MACE-MPA-0 (machine-learned potential) gives Hf<sub>3</sub>UN<sub>4</sub> (Pm-3m, no. 221) a polycrystalline shear modulus in the Voigt-Reuss-Hill approximation of 100.5 GPa, a polycrystalline Young's modulus (Hill) of 266.2 GPa, a Γ-point frequency of the computational cell's topmost phonon branch of 437.2 1/cm, an energy relative to the composition-weighted average of UN and HfN in their Fm-3m forms of 13.44 meV atom⁻¹, a Hill-averaged Poisson ratio of 0.324 and a polycrystalline longitudinal sound velocity of 5.270 km/s. HSE06 hybrid DFT gives VSnS3Se (Ima2) a calculated E<sub>g</sub> of 0.00 eV. WC gives Ni substituting for Co (next to 7 Si and 1 V) in VCo2Si3 (R3m) (1 in 8) (remark: doubtful: it includes the strain energy of another functional's geometry) a substitution energy of -0.09 eV. r2SCAN meta-GGA gives Sb<sub>Te</sub> (6-fold site) in BaYCuTe<sub>3</sub> (Cmcm, no. 63) (substitution level 1/18) (remark: doubtful) a substitution energy of 1.92 eV. HSE06 hybrid DFT predicts that ordered In<sub>0.4</sub>Ga<sub>0.6</sub>As<sub>0.6</sub>Sb<sub>0.4</sub>(100) surface (Imm2, no. 44) (8.5 Å slab) has an IP of 5.10 eV. rev-vdW-DF2 gives Ti<sub>Ge</sub> in A15 Nb<sub>3</sub>Ge (Pm-3n, no. 223) (substitution level 1/8) an average DOS within approximately ±0.4 eV of the Fermi level of 1.024 states/eV per atom. r2SCAN+SOC predicts that Ge substituting for In in RhCu2In (P4/mmm) (1 in 8) (remark: doubtful: it includes the strain energy of another functional's geometry) has a substitution energy of 0.03 eV. DFT (PBEsol) gives W substituting for Sc (3-fold site) in Sc3C2Sb (P63/mmc) (1 in 18) (remark: doubtful: the cells may differ in a second way, such as a distortion that only some of them made, so their differences needn't come from the stated change) a substitution energy of -0.52 eV. r2SCAN meta-GGA predicts that Ce2YCd9 (Immm) (remark: doubtful: it includes the strain energy of another functional's geometry) has a ΔE<sub>f</sub> of -0.30 eV/atom. DFT (PBEsol) gives Mo<sub>Zr</sub> in ordered Hf<sub>1.5</sub>Zr<sub>0.5</sub>N (P-3m1, no. 164) (substitution level 1/6) a substitution energy of 1.36 eV. DFT-LDA gives RuIr<sub>3</sub>(111) surface (Pm-3m, no. 221) (4.4 Å slab) (remark: doubtful) an average DOS within approximately ±0.2 eV of the Fermi level of 1.663 states/eV per atom. r2SCAN+rVV10 predicts that Pd<sub>2</sub>Te<sub>3</sub> (R-3m, no. 166) has an average DOS within approximately ±0.2 eV of the Fermi level of 0.364 states/eV per atom. r2SCAN meta-GGA gives P substituting for As (site 4 of 4) in Zr7As4 (P-1) (1 in 16) a cell length a of 3.696 Å, a b of 8.320 Å, a unit cell dimension c of 15.12 Å, an average distance from the dopant site to its 8 nearest neighbors of 2.771 Å and a relative change in volume per atom of -0.399 %. r2SCAN+D3(BJ) predicts that Bi<sub>Se</sub> (next to 3 Ta) in TaMoS<sub>3</sub>Se (P3m1, no. 156) (substitution level 1/6) has an average DOS within approximately ±0.4 eV of the Fermi level of 0.330 states/eV per atom. r2SCAN meta-GGA predicts that V<sub>Ni</sub><sup>0</sup> in Fe<sub>7</sub>Ni (R-3m, no. 166) (32-atom cell, Fe-rich growth conditions) (remark: doubtful: it includes the strain energy of another functional's geometry) has a ΔE<sub>f</sub> of 2.11 eV. r2SCAN meta-GGA gives Zn substituting for Al in LaNiAl (P21/c) (1 in 8) a substitution energy of 0.59 eV. HSE06 hybrid DFT predicts that a neutral missing S atom (v_S) (site 3 of 6) in NaYP2S6 (P-1, triclinic) (40-atom supercell) has a mean outward NN displacement Δr around the defect of -0.291 Å and a displacement d<sub>max</sub> of the most displaced host atom of 0.333 Å. DFT (PBEsol) gives Hf<sub>Ca</sub> in CaTiNbIr<sub>2</sub> (I-4m2, no. 119) (substitution level 1/5) an average DOS within approximately ±0.4 eV of the Fermi level of 0.656 states/eV per atom. SevenNet-l3i5 (machine-learned potential) gives NaAcPb2Se4 (I-4m2) a bulk modulus of 39 GPa. HSE06 hybrid DFT gives V<sub>Si</sub><sup>0</sup> (next to 2 Ge and 2 Si) in ordered Ge<sub>0.25</sub>Si<sub>0.75</sub> (Pmmn, no. 59) (32-atom cell, Si-rich growth conditions) (remark: doubtful: it includes the strain energy of another functional's geometry) a ΔE<sub>f</sub> of 3.94 eV. r2SCAN+rVV10 gives the (11-20) surface of PbMn2Cl6 (P-31m) (12.9 Å film) an electron affinity of 3.63 eV. SevenNet-0 (machine-learned potential) predicts that Sc3RhGaAl2Sn2 (Amm2) has a θ<sub>D</sub> from the mean sound velocity of 211.7 K. DFT (PBEsol) gives Ag<sub>Pd</sub> (site 2 of 5) in MnPd<sub>11</sub> (Immm, no. 71) (substitution level 1/33) (remark: not the ground state) a substitution energy of 0.10 eV. DFT (PBEsol) gives Tl substituting for Cd in MgCdHg2Se4 (I-42m) (1 in 4) a substitution energy of 1.08 eV. r2SCAN meta-GGA predicts that Sc<sub>4</sub>PtCu<sub>2</sub>Al(11-20) surface (R-3m, no. 166) (6.9 Å slab) has an average DOS within approximately ±0.2 eV of the Fermi level of 0.853 states/eV per atom. r2SCAN meta-GGA gives ordered Sn<sub>0.5</sub>Si<sub>1.5</sub>GeC(110) surface (Fmm2, no. 42) (9.8 Å slab) a calculated E<sub>g</sub>^dir of 0.321 eV. DFT (PBEsol) predicts that ThPt2Si2 (Fmmm) has an atomic volume of 17.6 Å3/atom. DFT (PBEsol) gives Zr<sub>2</sub>CoNiSb<sub>2</sub>(110) surface (I-42d, no. 122) (8.5 Å slab) a calculated E<sub>g</sub> of 0.00 eV. DFT (PBEsol) predicts that ordered Cd<sub>0.6</sub>Zn<sub>0.4</sub>S<sub>0.6</sub>Te<sub>0.4</sub> (I-4m2, no. 119) has a direction-averaged hole mass m<sub>h</sub> (harmonic mean) of 0.210 m0, a polycrystalline shear modulus in the Voigt-Reuss-Hill approximation of 19.56 GPa, a polycrystalline Young's modulus (Hill) of 52.58 GPa, an elastic tensor component C<sub>11</sub> of 89.58 GPa and an elastic tensor component C<sub>12</sub> of 31.20 GPa. r2SCAN meta-GGA gives V<sub>Se</sub><sup>0</sup> in ordered Rb<sub>2</sub>Se<sub>0.5</sub>Te<sub>0.5</sub> (R-3m, no. 166) (24-atom simulation cell) a mean outward NN displacement Δr around the defect of 0.139 Å and a displacement d<sub>max</sub> of the most displaced host atom of 0.170 Å. DFT (PBEsol) predicts that ScNbGe (P4/nmm, no. 129) has an atomic volume of 18.5 Å3/atom. r2SCAN meta-GGA gives P<sub>Si</sub> (site 1 of 7) in ordered Sn<sub>0.25</sub>Ge<sub>0.3125</sub>Si<sub>0.4375</sub> (Cm, no. 8) (substitution level 1/14) an average DOS within approximately ±0.4 eV of the Fermi level of 0.163 states/eV per atom.